Q: What does PBEsol give for Tl5HgNb2S8 [C2] (close dopant pair)?
A: The shortest distance between the two Hg atoms is 4.157 Å.